First-principles data

AgIn₂NiPd [P3m1], -0.75% (0001) biaxial strain | LDA | density of states within about 0.2 eV of the Fermi energy 0.516 states/eV per atom
O₆RuSr₂Zr [I4/m], +3.6% (001) biaxial strain | WC | density of states within about 0.2 eV of the Fermi energy 0.272 states/eV per atom | spin polarization ratio near the Fermi energy -92.76 % | max. atomic spin moment ms 1.327 μ_B
InKSn [F4̄3m] | LDA (remark: doubtful) | density of states within about 0.2 eV of the Fermi energy 0.073 states/eV per atom
hexagonal WC [P-6m2] | PBEsol | density of states within about 0.2 eV of the Fermi energy 0.146 states/eV per atom | polarization-averaged intraband plasma energy 3.352 eV | in-plane Drude plasma frequency 3.368 eV | ωp ∥ c 3.320 eV | ⟨ρλ⟩ (orientational average) 24.52 10⁻¹⁶ Ω m² | in-plane ρλ product 23.46 10⁻¹⁶ Ω m²
HTi [P4₂/mmc], external pressure of 10 GPa | PBE | density of states within about 0.2 eV of the Fermi energy 0.536 states/eV per atom | avg. Fermi velocity vF 2.513 10⁵ m/s
rutile O₂V, +1% (001) biaxial strain | PBE (remark: doubtful) | density of states within about 0.2 eV of the Fermi energy 0.824 states/eV per atom
fluorite-type CoSi₂ | LDA (VWN) | density of states within about 0.2 eV of the Fermi energy 0.351 states/eV per atom | avg. Fermi velocity vF 7.383 10⁵ m/s
NaLiMn2Se4 [Pm] | PBEsol | density of states within about 0.2 eV of the Fermi energy 0.421 states/eV per atom | spin polarization ratio near the Fermi energy 99.66 % | max. atomic spin moment ms 3.914 μ_B
tetragonal CsO₂ [I4/mmm], +1% (001) biaxial strain | PBEsol | density of states within about 0.2 eV of the Fermi energy 2.187 states/eV per atom | avg. Fermi velocity vF 1.011 10⁵ m/s | energy relative to the unstrained structure 0.716 meV/atom | mean biaxial stress (tension positive) 0.517 GPa
Au₃Be₄In [R3] | r2SCAN | density of states within about 0.2 eV of the Fermi energy 0.212 states/eV per atom
AlMo₆Ti [Pm3̄], ε_[111] = +1.5%, uniaxial | PBE | density of states within about 0.2 eV of the Fermi energy 0.719 states/eV per atom | energy relative to the unstrained structure 2.005 meV/atom | axial stress under uniaxial loading (tensile positive) 2.886 GPa
C₅HfNbTa₃ [I4mm], +0.75% (100) biaxial strain | BLYP | density of states within about 0.2 eV of the Fermi energy 0.315 states/eV per atom